{"formula": "Al2RuNb", "sg": "P4/mmm", "xc": "r2SCAN meta-GGA", "density of states within about 0.2 eV of the Fermi energy [states/eV per atom]": 0.566, "Fermi velocity averaged over the Fermi surface [10⁵ m/s]": 4.253, "isotropically averaged Drude plasma energy [eV]": 5.427, "in-plane Drude plasma frequency [eV]": 5.456, "ω_p ∥ c [eV]": 5.367, "orientationally averaged ρλ figure of merit [10⁻¹⁶ Ω m²]": 9.723}